C6H12N2PdS4 in #2, P = 4.5 GPa by rev-vdW-DF2 -> harmonic mean of the directional hole effective masses 2.083 m_e
Ag2HgSnS2Te2 in #39 by r2SCAN -> median photon energy of the optical transitions 3.234 eV